Simulation summary

## the reaction Hf(HN(CH3)2)(N(CH3)2)3(NH2)* → Hf(N(CH3)2)3(NH2)* + HN(CH3)2* on Hf/N-terminated HfN(100)
RPBE//rev-vdW-DF2 results
remark: this method puts whole depositions too far uphill
reaction energy (each species adsorbed separately): -1.10 eV

## amorphous phase of Hf2Si2O5N2, reaction Si-O + H2 → Si-H + H-O of one molecule with one Si-O bond, at one 1.64 Å bond picked for a low transition state, with the attacked Si bonded to 3 O and 1 N, and the leaving O to 1 Si and 2 Hf at angles of 90° and 138° to the bond
PBE0-D3(BJ) on r²SCAN+rVV10 geometries results
remark: the same calculation in r2SCAN+rVV10 missed its lab check on reaction energies; a learned potential made the glass; other bonds change too; the search is unsure in glasses with a metal; the attacked bond doesn't fully break
reaction energy (from the free gas and the empty glass, negative if favourable): 0.90 eV

## freestanding (101)-oriented tetragonal Hf0.5Zr0.5O2 (P42/nmc) thin film with a thickness of 2 cation layers, indexed on a 3.6 × 3.6 × 5.2 Å cell, Hf and Zr in alternate planes, with 4 H2O taken up on each face per 45 Å² cell
HSE06 on r²SCAN+rVV10 geometries results
remark: not checked against measurements; it may have no barrier to the lower form; only metastable
energy relative to the bulk monoclinic (P21/c) phase and free H2O at 0 K: -28.6 meV per cation

## hydroxylated monoclinic HfO2(-111), with 2.3 terminal OH and 2.3 bridging OH per nm², band of the skeletal bend at C bonded to Mo and O (mixed with the skeletal bend at Mo bonded to five C and O; the 2nd highest in wavenumber of 4 such; one mode per cell) at the reacting site after the step Mo(CO)6 → Mo(CO)5* + CO, 1.3 nm² cell
r²SCAN+rVV10 results
remark: the product may have lower forms
share of the named motion in the band: 40 %

## Pt_Si–H complex near the SiO2/Si(001) interface (model 3), 3.4 Å into the Si from interface 1
r2SCAN results
remark: one site in one model; this method missed its lab check
Pt-H bond length (charge state -1): 1.624 Å
harmonic Pt-H stretch wavenumber (charge state -1): 1933 cm-1
anharmonic Pt-H stretch wavenumber (charge state -1): 1828 cm-1
harmonic Pt-D stretch wavenumber (charge state -1): 1371 cm-1
anharmonic Pt-D stretch wavenumber (charge state -1): 1318 cm-1

## amorphous In-Ga-Zn oxide (In:Ga:Zn = 4:1:1), Zn atom (bonded to 4 O; 2.36 Å from the defect) at interstitial H (charge -1; as a hydroxyl; nearest metals Zn at 2.4 Å, In at 2.7 Å, In at 3.1 Å, Ga at 3.1 Å and Ga at 3.2 Å)
LAK on r²SCAN geometries results
remark: such values missed their lab check; a learned potential made the glass; it may ionize in a larger cell; metals trap two of the electrons, and in HSE06 such forms are almost never as stable as charge +1; includes a lasting rearrangement of the glass; the sign means little, as η is near 1
quadrupole coupling C_Q of ⁶⁷Zn: -9.7 MHz

## Mo(NH3)I2* decomposition to Mo(NH2)I2* + H* over Mo/N-terminated β-Mo2N(001)
rev-vdW-DF2 results
remark: this method missed its lab check; the barrier may be too low, as DFT didn't follow the whole path
activation barrier from the adsorbed reactant: 1.02 eV

## C2/m β-Ga2O3 with 1.67% Ti substitution on the Ga sublattice (6.3×10²⁰ dopants/cm³), periodic array of neutral dopants, site beside 6 O, at the undoped r2SCAN lattice, no spin-orbit coupling
LAK on r²SCAN geometries results
remark: not checked against measurements; dopant states pin the Fermi level, so the carrier count is an estimate
band velocity relative to the undoped band's (corrected for the array's band folding, conduction band, at the level that one electron per dopant would reach): 0.98
spectral weight kept by the unfolded band (conduction band, at the level that one electron per dopant would reach): 98 %
share of the band on Ti (conduction band, at the level that one electron per dopant would reach): 0.6 %
share of the band on the replaced atom before doping (conduction band, at the level that one electron per dopant would reach): 0.9 %

## O-site C with added H close to the a-Al2O3/a-InGaZnO4 interface, 0.1 Å into the amorphous InGaZnO4 from interface 2
HSE06 results
remark: one site in one model; a metastable level; the defect moves or rebonds away from this site; includes a wider rearrangement of the stack; an unsure charge correction; its depth differs with its charge; this method missed its lab check
transition level above valence band of amorphous InGaZnO4 (+4/+3): 1.28 eV

## A-type La2O3, Zr_La, charge 0, spin 1/2, about Cs symmetry, nucleus: O with 1 Zr at 2.15 Å and 3 La at 2.32 to 2.37 Å, 2.15 Å from the atom with the most spin
PBEsol on HSE06 geometries results
remark: this charge is never the stable one
isotropic ¹⁷O hyperfine coupling a: -2.88 MHz
axial ¹⁷O hyperfine coupling b (A∥ = a + 2b): -5.20 MHz
net spin on the atom (in its Voronoi cell): 0.064 electrons

## amorphous indium gallium oxide with an atomic In:Ga ratio of 1:2, Ga atom (with a share of the trapped electrons; neighbours O at 1.89, 1.92 and 2.04 Å; nearest metal Ga at 2.41 Å; 1.59 Å from the defect) at an O vacancy (charge 0; the missing O was bonded to 3 Ga; nearest metals Ga at 1.6 Å, Ga at 2.0 Å, Ga at 2.1 Å, In at 3.3 Å and Ga at 3.4 Å)
HSE06 on r²SCAN geometries results
remark: such values missed their lab check; a learned potential made the glass; includes a lasting rearrangement of the glass
quadrupole coupling C_Q of ⁷¹Ga: -29.8 MHz
field-gradient asymmetry η: 0.61

## Re (space group P63/mmc), dissolved Na
r2SCAN results
remark: this method missed its lab check on differences between solutes
equilibrium activation energy of diffusion by vacancies, from its most stable site: 4.39 eV